Computed values

When the helium interstitial (He_i) in Ta2N (P-31m) (He at its preferred site, with 3 Ta and 3 N in its coordination shell) is calculated with DFT (r2SCAN) (remark: rough, from a coarse k-mesh), the Ω_rel is 4.2 Å³.